Computed values

[AMSET without the carriers' screening of phonons (r²SCAN's bands fitted to HSE06's, with spin-orbit coupling)] Ag2ZnGeS4 (I-42m), temperature: 900, bands: hse06, carriers: holes, doping: 19: mobility of holes at 900 K by AMSET = 3 cm²/(V s), mobility of holes at 900 K by AMSET along the second-best axis = 3 cm²/(V s), share of polar phonons in the pure crystal's scattering of holes at 900 K = 89 %, rate at which polar phonons scatter holes in the pure crystal at 900 K = 314.8 per ps, mobility with 10¹⁹ holes per cm³ at 900 K by AMSET = 3 cm²/(V s), conductivity with 10¹⁹ holes per cm³ at 900 K by AMSET = 5 S/cm
[AMSET, without screening, in r²SCAN with spin-orbit coupling] LaNb3S6 (P6322), temperature: 900, carriers: holes, doping: 19: mobility of holes at 900 K by AMSET = 12 cm²/(V s), Seebeck coefficient with 10¹⁹ holes per cm³ at 900 K by AMSET = 473 μV/K, peak power factor with holes at 900 K by AMSET = 18.5 μW/(cm K²)
[AMSET without the carriers' screening of phonons (r²SCAN's bands fitted to HSE06's, with spin-orbit coupling)] GeIn2S (I-42d), temperature: 900, bands: hse06, carriers: holes, doping: 19: mobility of holes at 900 K by AMSET = 7 cm²/(V s), mobility of holes at 900 K by AMSET along the second-best axis = 7 cm²/(V s), share of polar phonons in the pure crystal's scattering of holes at 900 K = 87 %, rate at which polar phonons scatter holes in the pure crystal at 900 K = 154.5 per ps, mobility with 10¹⁹ holes per cm³ at 900 K by AMSET = 6 cm²/(V s), conductivity with 10¹⁹ holes per cm³ at 900 K by AMSET = 13 S/cm
[AMSET without the carriers' screening of phonons (r²SCAN's bands fitted to HSE06's, with spin-orbit coupling)] Al2Au3CuGa2Te8 (P2): mobility of holes at 900 K by AMSET = 32 cm²/(V s), peak power factor with holes at 900 K by AMSET = 18.3 μW/(cm K²), Seebeck coefficient with 10¹⁹ holes per cm³ at 900 K by AMSET = 402 μV/K, peak figure of merit with holes at 900 K for an assumed lattice = 1.04, mobility of holes at 900 K by AMSET along the second-best axis = 31 cm²/(V s), rate at which polar phonons scatter holes in the pure crystal at 900 K = 91.5 per ps
[AMSET without the carriers' screening of phonons (r²SCAN's bands fitted to HSE06's, with spin-orbit coupling)] Ag4MgCdGe2Te8 (P-4), temperature: 900, bands: hse06, carriers: holes, doping: 19: mobility of holes at 900 K by AMSET = 29 cm²/(V s), mobility of holes at 900 K by AMSET along the second-best axis = 28 cm²/(V s), share of polar phonons in the pure crystal's scattering of holes at 900 K = 89 %, rate at which polar phonons scatter holes in the pure crystal at 900 K = 82.1 per ps, mobility with 10¹⁹ holes per cm³ at 900 K by AMSET = 24 cm²/(V s), conductivity with 10¹⁹ holes per cm³ at 900 K by AMSET = 39 S/cm
[AMSET without the carriers' screening of phonons (r²SCAN's bands fitted to HSE06's, with spin-orbit coupling)] PdSiSe3 (C2/m): mobility of holes at 900 K by AMSET = 6 cm²/(V s), Seebeck coefficient with 10¹⁹ holes per cm³ at 900 K by AMSET = 591 μV/K, mobility of holes at 900 K by AMSET along the second-best axis = 6 cm²/(V s), rate at which polar phonons scatter holes in the pure crystal at 900 K = 86.7 per ps, share of polar phonons in the pure crystal's scattering of holes at 900 K = 63 %, ratio of the best axis's peak power factor with holes at 900 K by AMSET to the worst axis's at that doping = 2.9
[AMSET without the carriers' screening of phonons (r²SCAN's bands fitted to HSE06's, with spin-orbit coupling)] As2Sn (Pbam), temperature: 900, bands: hse06, carriers: holes, doping: 19: mobility of holes at 900 K by AMSET = 26 cm²/(V s), mobility of holes at 900 K by AMSET along the second-best axis = 15 cm²/(V s), share of polar phonons in the pure crystal's scattering of holes at 900 K = 72 %, rate at which polar phonons scatter holes in the pure crystal at 900 K = 42.4 per ps, mobility with 10¹⁹ holes per cm³ at 900 K by AMSET = 20 cm²/(V s), conductivity with 10¹⁹ holes per cm³ at 900 K by AMSET = 33 S/cm
[AMSET without the carriers' screening of phonons (r²SCAN's bands fitted to HSE06's, with spin-orbit coupling)] AgSe2Y (P3m1), temperature: 900, bands: hse06, carriers: holes, doping: 19: mobility of holes at 900 K by AMSET = 5 cm²/(V s), mobility of holes at 900 K by AMSET along the second-best axis = 4 cm²/(V s), share of polar phonons in the pure crystal's scattering of holes at 900 K = 94 %, rate at which polar phonons scatter holes in the pure crystal at 900 K = 360.7 per ps, mobility with 10¹⁹ holes per cm³ at 900 K by AMSET = 5 cm²/(V s), conductivity with 10¹⁹ holes per cm³ at 900 K by AMSET = 8 S/cm
[AMSET without the carriers' screening of phonons (r²SCAN's bands fitted to HSE06's, with spin-orbit coupling)] Ag2CdGeS4 (I-42m), temperature: 900, bands: hse06, carriers: holes, doping: 19: mobility of holes at 900 K by AMSET = 3 cm²/(V s), mobility of holes at 900 K by AMSET along the second-best axis = 3 cm²/(V s), share of polar phonons in the pure crystal's scattering of holes at 900 K = 88 %, rate at which polar phonons scatter holes in the pure crystal at 900 K = 339.0 per ps, mobility with 10¹⁹ holes per cm³ at 900 K by AMSET = 3 cm²/(V s), conductivity with 10¹⁹ holes per cm³ at 900 K by AMSET = 5 S/cm
[AMSET without the carriers' screening of phonons (r²SCAN's bands fitted to HSE06's, with spin-orbit coupling)] ordered Mg0.2Zn0.8O (P3m1): mobility of holes at 900 K by AMSET = 1 cm²/(V s), peak power factor with holes at 900 K by AMSET = 4.3 μW/(cm K²), Seebeck coefficient with 10¹⁹ holes per cm³ at 900 K by AMSET = 535 μV/K, peak figure of merit with holes at 900 K for an assumed lattice = 0.31, mobility of holes at 900 K by AMSET along the second-best axis = 2 cm²/(V s), rate at which polar phonons scatter holes in the pure crystal at 900 K = 542.6 per ps
[AMSET without the carriers' screening of phonons (r²SCAN's bands fitted to HSE06's, with spin-orbit coupling)] Bi2SeS2 (Pnma): mobility of holes at 900 K by AMSET = 2 cm²/(V s), peak power factor with holes at 900 K by AMSET = 4.9 μW/(cm K²), Seebeck coefficient with 10¹⁹ holes per cm³ at 900 K by AMSET = 522 μV/K, peak figure of merit with holes at 900 K for an assumed lattice = 0.36, mobility of holes at 900 K by AMSET along the second-best axis = 2 cm²/(V s), rate at which polar phonons scatter holes in the pure crystal at 900 K = 545.8 per ps
[AMSET without the carriers' screening of phonons (r²SCAN's bands fitted to HSE06's, with spin-orbit coupling)] BaPTe3 (P21/c), temperature: 900, bands: hse06, carriers: holes, doping: 19: mobility of holes at 900 K by AMSET = 1 cm²/(V s), mobility of holes at 900 K by AMSET along the second-best axis = 1 cm²/(V s), share of polar phonons in the pure crystal's scattering of holes at 900 K = 94 %, rate at which polar phonons scatter holes in the pure crystal at 900 K = 553.8 per ps, mobility with 10¹⁹ holes per cm³ at 900 K by AMSET = 1 cm²/(V s), conductivity with 10¹⁹ holes per cm³ at 900 K by AMSET = 1 S/cm